Simulation summary

Calculations on gaseous ReCl5⁻ (quartet, anion of: rhenium pentachloride) with ωB97X-D3(BJ) yield a length of the shortest bond between central Re and ligand Cl of 2.244 Å, a maximum centre-to-ligand Re–Cl distance of 2.327 Å, a smallest angle between two Re–Cl bonds at the same Re atom of 89 deg and a widest Cl–Re–Cl angle of 162 deg.